Simulation summary

| formula | space group | theory | atomic volume [Å³ per atom] |
|---|---|---|---|
| BaLaCdNbO6 | P1, triclinic | r2SCAN | 14 |
| EuLuAuTe3 | P21/m | r²SCAN+rVV10 | 29 |